Simulation summary

With r2SCAN+U, we obtain for triclinic MnAl4Cr3O12 in P-1 a ρ of 4.62 g/cc and an energy relative to the most stable decomposition products of 33 meV atom⁻¹. With r2SCAN+rVV10, we obtain for the (110) surface plane of orthorhombic BaHgSe2 in Pmc21 a γ_surf of 0.6 J/m². With HSE06, we obtain for Gd12Al16Hf3O48 in R-3 a calculated min. direct gap of 5.47 eV. Calculations on orthorhombic CaAuC4 in Pmma with r²SCAN yield a modulus of elasticity in shear of 62 GPa and a Young modulus of 154 GPa. Calculations on tetragonal ordered Cs0.5K0.5Si in I41/acd with DD-r2SCANH with spin-orbit coupling yield a calculated energy gap of 2.2 eV. With HSE06, we obtain for MnGa3Nb11WO36 in P1 a calculated energy gap of 3.1 eV. Calculations on SrCu9Al4 in I4/mcm with r²SCAN yield a modulus of elasticity in shear of 40 GPa and a Young modulus of 106 GPa. Calculations on the neutral O vacancy in glaserite-type K3ScV2O8 (O-rich chemical potentials) with r²SCAN yield a formation energy E_f of 5.0 eV. Calculations on the (20-1) surface of TiTa3Si2 in P21/m with r²SCAN yield a γ_surf of 2.7 J/m². With r²SCAN, we obtain for the (101) surface plane of monoclinic ScAg3Hg2 in C2/m a γ_surf of 1.0 J/m². With r2SCAN+rVV10, we obtain for hexagonal W3TeS5 in P-62m a calculated min. direct gap of 0.88 eV. Calculations on monoclinic K2Sr14Ge3Te9 in P2 with r2SCAN+rVV10 yield a compression modulus of 32 GPa. Calculations on cubic YAg in Pm-3m with r²SCAN yield a ρ of 6.86 g/cc, an energy relative to the most stable decomposition products of -43 meV atom⁻¹, a cohesive energy of 3.82 eV per atom and a density of states at the Fermi level of 0.56 per eV per atom. Calculations on the (011) surface plane of orthorhombic ordered LiBa0.5Sr0.5Sb in Pmc21 with r²SCAN yield a γ_surf of 0.6 J/m². Calculations on the (112) surface plane of tetragonal TiAl2Si in P42/mmc with the study of adsorption in BEEF-vdW (on RPBE's structures) yield a BEEF-vdW ensemble spread of the H* binding energy of 0.07 eV, a BEEF-vdW ensemble spread of the N* binding energy of 0.40 eV and a σ_BEEF-vdW(ΔE_ads(H) − ΔE_ads(N)) of 0.37 eV. Calculations on trigonal AlSi6C7H in P-3m1 (orbitals: Al C H Si) with r2SCAN+rVV10 yield a calculated difference between the minimum direct gap and the fundamental band gap of the freestanding monolayer of 0.50 eV, a depth of the highest occupied state below the vacuum level in an isolated layer of 3.22 eV, a work function difference ΔΦ between the two faces of a free-standing layer of 0.00 eV, a calculated band gap increase from bulk to freestanding monolayer of 0.02 eV and a net magnetic moment per unit area of a freestanding monolayer of 0 μB per nm². With r2SCAN+rVV10, we obtain for monoclinic Pb3Er8Bi5Te24 in Cm a compression modulus of 29 GPa. Calculations on Sb on Te's site in ZnBe3Te4 in Pmn21 with the study of a defect (r2SCAN, against HSE06's band edges, with one trapped carrier's self-interaction removed) yield a ΔEf of the defect at midgap under optimal growth conditions for its formation of 0.26 eV. Calculations on the (110) surface plane of full-Heusler Pd2MnSn with r²SCAN (remark: on (110), S next to Mn, H to Pd, at a higher saddle than the lowest, with the bond at 1.75 Å) yield a TS energy for H2S bond scission calculated with the r2SCAN meta-GGA of -0.19 eV. Calculations on tetragonal BeMoO4 in I-4 with r²SCAN yield a ρ of 2.46 g/cc, an energy relative to the most stable decomposition products of 13 meV atom⁻¹ and a cohesive energy of 5.80 eV per atom. With r²SCAN, we obtain for the (111) surface plane of tetragonal Ti4WGe3 in I4/mcm a workfunction of 4.2 eV. Calculations on orthorhombic BeThN2 in Pna21 with r2SCANh yield an atomic volume of 13 Å³ per atom. Calculations on LaMgNi4 in F-43m with r²SCAN yield a modulus of elasticity in shear of 48 GPa and a Young modulus of 127 GPa. Calculations on Hf2ZrTa2Fe2Os5Ir3Al5 in C2 with r²SCAN yield an E_form of -0.7 eV per atom.